We ran r2SCAN on orthorhombic Ba₂AuGa₅ (Cmcm) and found that its mean Bader charge on barium atoms is 1.27 e, its mean Bader charge on gold atoms is -1.02 e and its mean Bader charge on gallium atoms is -0.30 e.
When monoclinic Ba₂SnS₄ (P2₁/m) is calculated with r²SCAN+rVV10, the mean Bader charge on barium atoms is 1.52 e, the mean Bader charge on tin atoms is 1.53 e and the mean Bader charge on sulfur atoms is -1.14 e.
When tetragonal NbV₅Mo₄ (P4/mmm) is calculated with r2SCAN, the mean Bader charge on niobium atoms is -0.08 e, the mean Bader charge on vanadium atoms is 0.55 e and the mean Bader charge on molybdenum atoms is -0.67 e.
We ran r2SCAN on monoclinic Pd₆Pt₂Bi (C2/m) and found that its mean Bader charge on palladium atoms is -0.04 e, its mean Bader charge on platinum atoms is -0.31 e and its mean Bader charge on bismuth atoms is 0.86 e.